Calculated properties

According to DFT-LDA, a neutral antimony-site vacancy (V_Sb) (site 3 of 3) in Ga₆AlSb₇ in R3, No. 146 (28-atom cell) (remark: doubtful) has a total spin magnetic moment of the cell of 0.002 Bohr magnetons and a highest spin magnetic moment among all atomic sites of 0.000 Bohr magnetons.
According to HSE, a neutral copper-site vacancy (V_Cu) in YCuSi in Pmmm, No. 47 (24-atom cell, from the pure elements) (remark: doubtful: it includes the strain energy of another functional's geometry) has a ΔEf of 1.4 eV.
According to HSE, BaSrCl4 in R-3m has a theoretical bandgap of 6.6 eV.
According to HSE, a neutral Zn vacancy (next to 4 Pt and 4 Zn) in La2Pt5Zn5 in Pmmm (24-atom cell) has a N(E) within ~0.4 eV of EF of 0.366 states/eV per atom.
At the PBEsol+DMFT level, Cr5P4 in I4/m shows a largest long-lived d-shell local moment in the paramagnetic state of 0.367 Bohr magnetons and an instantaneous d-shell moment (maximum over sites) of 1.941 Bohr magnetons.
According to GGA-PBEsol, SrZn₃Ga₉ in C2/m, No. 12 has a unit cell dimension a of 5.105 Å, a lattice constant b of 14.90 Å, a lattice constant c of 6.701 Å and a β (conventional cell) of 112.0 deg.
According to GGA-PBEsol, the (100) face of Ti₃Ta in Imm2, No. 44 (5.6 Å film) has a work function Φ of 3.5 eV.
According to HSE, Zr₄IrGa in I422, No. 97 (remark: doubtful: it includes the strain energy of another functional's geometry) has a formation energy of -0.6 eV atom⁻¹.
At the HSE level, the (001) surface of Ti2NbCo3 in Imma (11.7 Å film) (remark: doubtful: it includes the strain energy of another functional's geometry) shows a surface energy γ of 2.7 J/m^2.
According to HSE12s, cobalt on the hafnium site (Co_Hf) in Hf₂S in P6₃/mmc, No. 194 (1 in 16) has a total spin magnetic moment of the cell of 2.139 Bohr magnetons and a highest spin magnetic moment among all atomic sites of 2.538 Bohr magnetons.
At the r²SCAN level, 1T-TaS2 in P-3m1 shows a N(E) within ~0.2 eV of EF of 0.509 states/eV per atom and an avg. Fermi velocity vF of 5.262 10⁵ m/s.
At the MACE-MPA-0 (machine-learned potential) level, the (0001) surface of TaNb2Co9 in R-3m (6.2 Å film) shows a surface energy γ of 2.3 J/m^2.
At the HSE level, Ca2Pt4Zn3Sn in P-4m2 shows a N(E) within ~0.4 eV of EF of 0.287 states/eV per atom.
According to PET-OMat-S (machine-learned potential), W4Ta7Mo5 in P-43m has an isotropic shear modulus μ (Hill approximation) of 72.17 GPa, an isotropic Young's modulus in the Voigt–Reuss–Hill (VRH) scheme of 196.4 GPa, a maximum zone-centre phonon frequency ω_max of the modelled cell of 225.9 cm⁻¹, an E_mix (ref. WMo₃ and WTa₃, both Fm3̄m) of -107.7 meV atom⁻¹, a νH of 0.360 and a vL (polycrystal) of 4.647 km s⁻¹.
At the BEEF-vdW level, LiAgSc2Se4 in I-4 shows a mh* (harmonic average over directions) of 1.961 m_e.
At the GGA-PBEsol level, Nb2O5 in C2/m shows a unit cell dimension a of 8.439 Å, a lattice constant b of 6.713 Å, a lattice constant c of 5.687 Å and a β (conventional cell) of 129.8 deg.
According to GGA-PBEsol, Al₄PAsSb₂ in P3m1, No. 156 has an elastic tensor component C13 of 33.14 GPa, an elastic tensor component C33 of 131.8 GPa, an elastic tensor component C44 of 25.91 GPa, a νH of 0.280, a Vickers hardness predicted by an empirical model of 4.939 GPa and a vL (polycrystal) of 5.330 km s⁻¹.
According to mBEEF, a sheet of PbAt2 in P63mc (1 layer) has a CBM effective mass of 0.22 m_e.
At the GGA-PBEsol level, RhAuCu₂ in P4/mmm, No. 123 shows a formation energy of 0.1 eV atom⁻¹.
According to GGA-PBEsol, fluorine on the oxygen site (F_O) (site 4 of 6) in AlNbO₄ in P2, No. 3 (1 in 24) has a substitution energy E_sub of 1.0 eV.
At the BEEF-vdW level, a neutral zinc self-interstitial (Znᵢ) in SrPd₂Zn in C2/m, No. 12 (36-atom cell, from the pure elements) (remark: doubtful: it includes the strain energy of another functional's geometry) shows a ΔEf of 2.6 eV.
At the HSE level, Cd₄ZnSe₃S₂ in C2, No. 5 shows a theoretical density of 5.156 g/cm3, an average nearest-neighbour interatomic distance of 2.495 Å, a unit cell dimension a of 13.24 Å, a lattice constant b of 5.954 Å, a lattice constant c of 9.385 Å and a β (conventional cell) of 134.7 deg.
According to MS-B86bl, Sc3CoCu2 in P4/mmm has a total magnetic moment per atom of 0.1 μ_B/atom.
According to GGA-PBEsol, the (101) face of MgScNi in P4/mmm, No. 123 (9.1 Å film) has a theoretical bandgap of 0.0 eV.